## K2MgZnF6 (Fm-3m, No. 225)
DFT-HSE06 results
remark: doubtful: it includes the strain energy of another functional's geometry
ΔE_mix vs. Pm-3m KMgF3 and Pm-3m KZnF3: 0.501 meV per atom